First-principles data

Compound, Space group, System, Functional, Remark, Result
initially bare SrO-terminated tetragonal SrTiO3(001) surface with 2 Cl in place of each of 0.8 O per nm², -, cell area 1.21 nm², r2SCAN+rVV10, -, "change in vacuum level on surface modification, aligned to the potential in the slab interior 1.60 eV"
CH3C(O)CC(CH3)O* → CH3CCC(CH3)O* + O* on Co/Si-terminated CoSi2(110), -, -, harmonic transition-state theory on r2SCAN+rVV10//rev-vdW-DF2, the same calculation in rev-vdW-DF2 missed its lab check on barriers; the surface itself rearranges, log10(kf/s⁻¹) at 200 °C 7.8; log10(kf/s⁻¹) at 300 °C 8.8; log10(kf/s⁻¹) at 400 °C 9.5
monoclinic ZrO2, P21/c, "C interstitial, M_tot = 0 μ_B at q = +4, M_tot = 1 μ_B at q = +3, metastable state at q = +4", DD-r2SCAN, one charge is never the lowest (negative U), E(4+/3+) - E_VBM 3.08 eV; E_CBM - E(4+/3+) 2.93 eV
"aluminum (111) (clean starting surface, added oxygen coverage 3.6 nm⁻²)", -, "recoil ejection of O from the surface, outermost O atom with 3 O-Al bonds to the surface, recoil along the outward surface normal, 0.83 nm² cell, 0 K", r2SCAN molecular dynamics, this method missed its lab check on differences between elements' cohesive energies, Eth for recoil ejection 9.06 eV; recoil-threshold to frozen-atom-removal energy ratio 1.14
gallium antimonide GaSb, F-43m, "substitutional O on the Sb site at the Sb-core 90° Shockley partial, Burgers vector 1/6⟨112⟩, line along ⟨110⟩, glide plane (111), core structure: glide set, with the double-period reconstruction, one defect per 17.3 Å of line", HSE06 on r2SCAN geometries, not checked against measurements; an electronic state is unsure, "lowest-formation-energy charge state in the dislocation core, EF at midgap -1 e; equilibrium charge state q in the bulk for EF = E_VBM + Eg/2 -1 e; (+1/-1) transition level above the bulk valence band maximum for the defect in bulk material 0.39 eV"
wurtzite GaN, P63mc, "Fe on Ga's site next to P on N's site, charge 0, spin 5/2, about C3v symmetry, nucleus: Ga with 4 N at 1.94 to 1.96 Å, 3.22 Å from the atom with the most spin, mean of 6 alike", HSE06 hybrid DFT, the isotropic part lacks core polarization, A_iso(⁶⁹Ga) 7.41 MHz; axial hyperfine coupling constant b of ⁶⁹Ga (with A∥ = a + 2b) 0.97 MHz
amorphous La2O3 film on amorphous HfO2, -, O atom (bonded to 4 La at 2.37 to 2.52 Å; 2.7 Å from the defect's centre; 3.1 Å into the amorphous La2O3 from the interface) at an O vacancy (charge +1; spin moment 1 μB; 3.5 Å into the amorphous La2O3 from the interface) in a stack, PBEsol ΔSCF on HSE06 geometries, atoms' shifts narrowly missed their lab check; one small model of the interface; the mean of any spin-split line, O 1s core-level shift relative to the same atom in the defect-free structure 0.06 eV
α-cristobalite SiO2(101) with 4.9 single silanols per nm², -, "band of the O-H stretch of weakly hydrogen-bonded OH bonded to Si (the higher in wavenumber of 2 such; one mode per cell) at the reacting site before the step Mg-O-H* + Hf(NMe2)4 → Mg-O-Hf(NMe2)3* + HNMe2 (earlier: MgCp2 binds at O-H and loses Cp as CpH, then H2O replaces the grafted group's Cp with OH, releasing CpH), 1.6 nm² cell", DFT (PBEsol), "such values missed their lab check in r2SCAN+rVV10; other bonds also changed, which the equation doesn't show", wave number (harmonic) 3519 cm-1
pristine (100) face of TiN, -, "ordered monolayer of the alcohol C4H10O (R-OH → RO* + ½ H2, R = butyl), packing density 3.74 molecules/nm², 1 per supercell", rev-vdW-DF2, -, no. of gauche bonds in tails 0 per cell; average number of bonds to the surface 1 per molecule; molecule–substrate bond length d(O–Ti) 1.84 Å
reaction Sc(N(CH3)2)3* → Sc(N(CH3)2)2* + N(CH3)2* on Al/Sc-terminated Al3Sc(111) precovered with 3.4 CH3CH(CH2)CH3 per nm², -, A = 2.03 nm², harmonic transition-state theory on r2SCAN+rVV10//rev-vdW-DF2, "the same calculation in rev-vdW-DF2 missed its lab check on clean surfaces' barriers; the saddle has no imaginary mode on a rigid slab; may be too fast, as any rise to the separated fragments isn't counted", log10(kf/s⁻¹) at 200 °C -4.1; log10(kf/s⁻¹) at 300 °C -1.8; log10(kf/s⁻¹) at 400 °C -0.3; decadic logarithm of the reactive sticking coefficient at 300 °C in the absence of blocking by the layer -12.2
"gallium zinc oxide (amorphous, 1 Ga per 1 Zn)", -, "O atom (bonded to 1 Ga and 3 Zn; 2.92 Å from the defect) at an O vacancy with one H 2.2 Å away (charge -1; as H on metal; the missing O was bonded to 1 Ga and 3 Zn; the metals nearest to the vacant site are Ga at 1.5 Å, Zn at 1.7 Å, Zn at 1.8 Å, Zn at 2.0 Å and Ga at 3.3 Å)", r2SCAN meta-GGA, such values missed their lab check; a learned potential made the glass; metals trap two of the electrons, ¹⁷O NMR quadrupolar coupling parameter C_Q 2.20 MHz; electric-field-gradient (EFG) asymmetry η 0.34
the reaction Ir(CH2CHCH2)(CO)3(g) + 1/4 N2H4(g) → Ir(s) + 3/2 C2H2(g) + 3 CO(g) + 3/2 H2(g) + 1/4 N2(g), -, -, ωB97M-V with measured sublimation enthalpies, this method missed its lab check, ΔH_298K for the reaction 3.84 eV
molybdenum nitride Mo2N, I41/amd, Mg on the Mo site, optB86b-vdW on r2SCAN geometries, "not checked against measurements; the host's order may not be its lowest; the perfect host can distort, which makes this less sure; may not be converged with the cell's size", "defect formation energy of dissolved Mg, chemical potentials fixed by bulk Mg and bulk Mo -0.76 eV"
the aqueous cleavage of the Si-O bond of SiF3-OSi(OH)3 (a cluster model of SiO2) by water (helped by HF), -, "3 further explicit waters, etchant at 1 mol/L, associative path", r2SCAN-D4/SMD//B3LYP-D4, this method missed its lab check; another of the molecules may react from a side branch more easily, activation free energy at 25 °C (largest rise from the reactants or any earlier minimum) 29.2 kJ mol⁻¹; per-bond log10 TST rate (rate in s⁻¹) for 1 M etchant at T = 25 °C 7.7
amorphous In-Ga-Zn oxide (In:Ga:Zn = 3:1:2), -, "Zn atom (bonded to 4 O; 3.14 Å from the defect) at interstitial H (charge +1; as a hydroxyl; nearest metals Zn at 2.3 Å, Zn at 2.5 Å, Zn at 2.8 Å, Ga at 3.1 Å and Zn at 3.1 Å)", r2SCAN meta-GGA, "not checked against measurements; a learned potential made the glass; without the cell's charged background, about 0.2 eV higher per unit of positive charge; with the core hole its sign may differ", "Zn 1s binding energy shift in the initial-state approximation, relative to the Zn mean in the pristine film 0.45 eV; initial-state ΔBE(Zn 1s) vs. the same atom without the defect 0.03 eV"
Mo, Im-3m, "ordered alloy with indium at a site fraction x = 1/16 on the molybdenum sublattice, neutral Mo15In supercell, space group Pm-3m", r2SCAN meta-GGA, good to about 1 Å³, misfit volume per In solute atom with respect to the pure host 4.2 Å^3